low-density a-InGaZnO$_{4}$ (ρ = 4.75 g/cm³), Ga atom (bonded to 4 O; 3.88 Å from the defect) at an O vacancy (charge 0; the missing O was bonded to 1 In, 2 Ga and 1 Zn; nearest metals Ga at 1.6 Å, In at 2.1 Å, Ga at 2.2 Å, Zn at 2.5 Å and Ga at 2.9 Å) | r2SCAN (remark: not checked against measurements; a learned potential made the glass; with the core hole its sign may differ) | initial-state chemical shift of the Ga 1s binding energy from its mean in the defect-free film: -0.25 eV | initial-state Ga 1s core-level binding energy shift relative to the same atom in the defect-free structure: -0.15 eV
amorphous In-Ga-Zn oxide (In:Ga:Zn = 1:3:6), Ga atom (bonded to 4 O; to 5 O without the defect; 2.27 Å from the defect) at an O vacancy (charge +2; the missing O was bonded to 2 In, 1 Ga and 1 Zn; nearest metals In at 2.0 Å, Zn at 2.2 Å, Ga at 2.3 Å, In at 2.7 Å and Zn at 3.3 Å) | r2SCAN (remark: not checked against measurements; a learned potential made the glass; includes a lasting rearrangement of the glass; without the cell's charged background, about 0.2 eV higher per unit of positive charge; with the core hole its sign may differ) | initial-state chemical shift of the Ga 1s binding energy from its mean in the defect-free film: -0.15 eV | initial-state Ga 1s core-level binding energy shift relative to the same atom in the defect-free structure: 0.27 eV
a-InGaO (In:Ga = 1:5), Ga atom (bonded to 4 O; 3.07 Å from the defect) at interstitial H (charge -1; as a hydroxyl; nearest metals Ga at 2.6 Å, Ga at 2.6 Å, In at 2.8 Å, Ga at 3.1 Å and Ga at 3.1 Å) | r2SCAN (remark: not checked against measurements; a learned potential made the glass; metals trap two of the electrons, and in HSE06 such forms are almost never as stable as charge +1; without the cell's charged background, about 0.2 eV higher per unit of positive charge; with the core hole its sign may differ) | initial-state chemical shift of the Ga 1s binding energy from its mean in the defect-free film: 0.15 eV | initial-state Ga 1s core-level binding energy shift relative to the same atom in the defect-free structure: 0.14 eV
amorphous Ga-Zn oxide (Ga:Zn = 1:1), Ga atom (neighbours O at 1.77, 1.80 and 1.81 Å; nearest metal Zn at 2.93 Å; 2.48 Å from the defect) at an O vacancy (charge +2; the missing O was bonded to 1 Ga and 3 Zn; nearest metals Ga at 2.5 Å, Zn at 2.6 Å, Zn at 2.7 Å, Zn at 2.8 Å and Ga at 3.6 Å) | r2SCAN (remark: not checked against measurements; a learned potential made the glass; includes a lasting rearrangement of the glass; without the cell's charged background, about 0.2 eV higher per unit of positive charge; with the core hole its sign may differ) | initial-state chemical shift of the Ga 1s binding energy from its mean in the defect-free film: 1.03 eV | initial-state Ga 1s core-level binding energy shift relative to the same atom in the defect-free structure: 0.93 eV
amorphous Ga2O3, Ga atom (neighbours O at 1.87, 1.88 and 1.97 Å; H at 1.57 Å; nearest metal Ga at 3.07 Å; 1.57 Å from the defect) at interstitial H (charge -1; as H on metal; nearest metals Ga at 1.6 Å, Ga at 2.2 Å, Ga at 2.5 Å, Ga at 2.6 Å and Ga at 3.2 Å) | r2SCAN (remark: not checked against measurements; a learned potential made the glass; usually not the lowest form at this charge; includes a lasting rearrangement of the glass; without the cell's charged background, about 0.2 eV higher per unit of positive charge; with the core hole its sign may differ) | initial-state chemical shift of the Ga 1s binding energy from its mean in the defect-free film: 0.26 eV | initial-state Ga 1s core-level binding energy shift relative to the same atom in the defect-free structure: 0.01 eV
amorphous In-Ga-Zn oxide (In:Ga:Zn = 1:1:2), Ga atom (bonded to 4 O; 3.65 Å from the defect) at an O vacancy holding one H (charge -1; as H on metal; the missing O was bonded to 2 Ga and 1 Zn; nearest metals In at 1.8 Å, Zn at 2.1 Å, Ga at 2.7 Å, In at 3.0 Å and Ga at 3.1 Å) | r2SCAN (remark: not checked against measurements; a learned potential made the glass; it may ionize in a larger cell; metals trap two of the electrons, and in HSE06 such forms are almost never as stable as charge +1; without the cell's charged background, about 0.2 eV higher per unit of positive charge; with the core hole its sign may differ) | initial-state chemical shift of the Ga 1s binding energy from its mean in the defect-free film: 0.77 eV | initial-state Ga 1s core-level binding energy shift relative to the same atom in the defect-free structure: -0.03 eV
amorphous In-Ga-Zn-O (In:Ga:Zn = 3:2:1), Ga atom (bonded to 4 O; 3.35 Å from the defect) at an O vacancy (charge +2; the missing O was bonded to 2 In and 1 Ga; nearest metals In at 2.0 Å, In at 2.4 Å, Ga at 2.6 Å, Ga at 3.0 Å and Ga at 3.4 Å) | r2SCAN (remark: not checked against measurements; a learned potential made the glass; without the cell's charged background, about 0.2 eV higher per unit of positive charge; with the core hole its sign may differ) | initial-state chemical shift of the Ga 1s binding energy from its mean in the defect-free film: 0.49 eV | initial-state Ga 1s core-level binding energy shift relative to the same atom in the defect-free structure: 0.21 eV
amorphous In-Ga-Zn-O (In:Ga:Zn = 1:4:1), Ga atom (neighbours O at 1.88, 1.95, 1.96 and 2.21 Å; H at 1.53 Å; nearest metal Ga at 3.05 Å; 1.53 Å from the defect) at an O vacancy holding two H (charge 0; as two H on metals; the missing O was bonded to 1 In and 2 Ga; nearest metals Ga at 2.1 Å, Ga at 2.4 Å, In at 2.5 Å, Ga at 2.9 Å and Ga at 3.3 Å) | r2SCAN (remark: not checked against measurements; a learned potential made the glass; with the core hole its sign may differ) | initial-state chemical shift of the Ga 1s binding energy from its mean in the defect-free film: -0.44 eV | initial-state Ga 1s core-level binding energy shift relative to the same atom in the defect-free structure: -0.41 eV
a-InGaO (In:Ga = 3:1), Ga atom (neighbours O at 1.91, 1.91, 1.92 and 1.93 Å; H at 1.68 Å; nearest metal Ga at 3.21 Å; 1.68 Å from the defect) at interstitial H (charge -1; as H on metal; nearest metals Ga at 1.7 Å, In at 1.7 Å, Ga at 2.6 Å, In at 2.9 Å and In at 3.4 Å) | r2SCAN (remark: not checked against measurements; a learned potential made the glass; usually not the lowest form at this charge; includes a lasting rearrangement of the glass; without the cell's charged background, about 0.2 eV higher per unit of positive charge; with the core hole its sign may differ) | initial-state chemical shift of the Ga 1s binding energy from its mean in the defect-free film: -0.07 eV | initial-state Ga 1s core-level binding energy shift relative to the same atom in the defect-free structure: -0.15 eV
amorphous In-Ga oxide (In:Ga = 1:1), Ga atom (bonded to 4 O; 3.82 Å from the defect) at an O vacancy (charge +2; the missing O was bonded to 3 In and 1 Ga; nearest metals In at 2.2 Å, Ga at 2.3 Å, In at 2.5 Å, In at 2.6 Å and Ga at 3.8 Å) | r2SCAN (remark: not checked against measurements; a learned potential made the glass; without the cell's charged background, about 0.2 eV higher per unit of positive charge; with the core hole its sign may differ) | initial-state chemical shift of the Ga 1s binding energy from its mean in the defect-free film: -0.14 eV | initial-state Ga 1s core-level binding energy shift relative to the same atom in the defect-free structure: 0.01 eV
amorphous In-Ga-Zn-O (In:Ga:Zn = 1:2:1), Ga atom (bonded to 4 O; 3.88 Å from the defect) at interstitial H (charge +1; as a hydroxyl; nearest metals Ga at 2.5 Å, Ga at 2.5 Å, In at 2.6 Å, Ga at 2.9 Å and Ga at 3.3 Å) | r2SCAN (remark: not checked against measurements; a learned potential made the glass; without the cell's charged background, about 0.2 eV higher per unit of positive charge; with the core hole its sign may differ) | initial-state chemical shift of the Ga 1s binding energy from its mean in the defect-free film: 0.10 eV | initial-state Ga 1s core-level binding energy shift relative to the same atom in the defect-free structure: 0.06 eV
amorphous In-Ga-Zn-O (In:Ga:Zn = 2:2:1), Ga atom (bonded to 5 O; 2.50 Å from the defect) at interstitial H (charge +1; as a hydroxyl; nearest metals Ga at 2.3 Å, Ga at 2.5 Å, Ga at 2.6 Å, In at 2.7 Å and In at 3.5 Å) | r2SCAN (remark: not checked against measurements; a learned potential made the glass; includes a lasting rearrangement of the glass; without the cell's charged background, about 0.2 eV higher per unit of positive charge; with the core hole its sign may differ) | initial-state chemical shift of the Ga 1s binding energy from its mean in the defect-free film: -0.12 eV | initial-state Ga 1s core-level binding energy shift relative to the same atom in the defect-free structure: 0.12 eV
amorphous In-Ga-Zn-O (In:Ga:Zn = 2:1:1), Ga atom (bonded to 5 O; 3.90 Å from the defect) at an O vacancy holding one H (charge +1; as H on metal; the missing O was bonded to 1 In, 1 Ga and 2 Zn; nearest metals In at 1.9 Å, Zn at 2.0 Å, Zn at 2.1 Å, Ga at 2.2 Å and Ga at 3.6 Å) | r2SCAN (remark: not checked against measurements; a learned potential made the glass; without the cell's charged background, about 0.2 eV higher per unit of positive charge; with the core hole its sign may differ) | initial-state chemical shift of the Ga 1s binding energy from its mean in the defect-free film: 0.07 eV | initial-state Ga 1s core-level binding energy shift relative to the same atom in the defect-free structure: 0.15 eV
amorphous In-Ga-Zn-O (In:Ga:Zn = 5:1:6), Ga atom (bonded to 4 O; 2.91 Å from the defect) at an O vacancy (charge +2; the missing O was bonded to 1 In, 1 Ga and 2 Zn; nearest metals In at 2.2 Å, Zn at 2.6 Å, Zn at 2.8 Å, Ga at 2.9 Å and Zn at 3.0 Å) | r2SCAN (remark: not checked against measurements; a learned potential made the glass; the structure isn't a minimum in HSE06; without the cell's charged background, about 0.2 eV higher per unit of positive charge; with the core hole its sign may differ) | initial-state chemical shift of the Ga 1s binding energy from its mean in the defect-free film: 0.01 eV | initial-state Ga 1s core-level binding energy shift relative to the same atom in the defect-free structure: 0.18 eV
a-GaZnO (Ga:Zn = 2:1), Ga atom (bonded to 4 O; 3.78 Å from the defect) at interstitial H (charge -1; as a hydroxyl; nearest metals Ga at 2.5 Å, Ga at 2.5 Å, Zn at 2.9 Å, Ga at 3.0 Å and Ga at 3.2 Å) | r2SCAN (remark: not checked against measurements; a learned potential made the glass; metals trap two of the electrons, and in HSE06 such forms are almost never as stable as charge +1; includes a lasting rearrangement of the glass; without the cell's charged background, about 0.2 eV higher per unit of positive charge; with the core hole its sign may differ) | initial-state chemical shift of the Ga 1s binding energy from its mean in the defect-free film: 0.45 eV | initial-state Ga 1s core-level binding energy shift relative to the same atom in the defect-free structure: -0.20 eV
a-InGaO (In:Ga = 2:1), Ga atom (bonded to 4 O; 2.57 Å from the defect) at an O vacancy (charge 0; the missing O was bonded to 2 In and 1 Ga; nearest metals In at 1.7 Å, In at 1.7 Å, Ga at 2.6 Å, Ga at 3.1 Å and Ga at 3.3 Å) | r2SCAN (remark: not checked against measurements; a learned potential made the glass; it may ionize in a larger cell; with the core hole its sign may differ) | initial-state chemical shift of the Ga 1s binding energy from its mean in the defect-free film: -0.46 eV | initial-state Ga 1s core-level binding energy shift relative to the same atom in the defect-free structure: -0.18 eV
amorphous In-Ga oxide (In:Ga = 1:2), Ga atom (bonded to 4 O; to 5 O without the defect; 3.70 Å from the defect) at interstitial H (charge -1; as H on metal; nearest metals In at 1.8 Å, Ga at 2.1 Å, Ga at 3.1 Å, Ga at 3.4 Å and Ga at 3.7 Å) | r2SCAN (remark: not checked against measurements; a learned potential made the glass; usually not the lowest form at this charge; without the cell's charged background, about 0.2 eV higher per unit of positive charge; with the core hole its sign may differ) | initial-state chemical shift of the Ga 1s binding energy from its mean in the defect-free film: -0.16 eV | initial-state Ga 1s core-level binding energy shift relative to the same atom in the defect-free structure: -0.02 eV